Computed values

compound; symmetry; method; excess of the least direct gap over the band gap with spin-orbit coupling in HSE06 [eV]
Ag2HgGeTeSe3; Cm; HSE06 with spin-orbit coupling; 0.00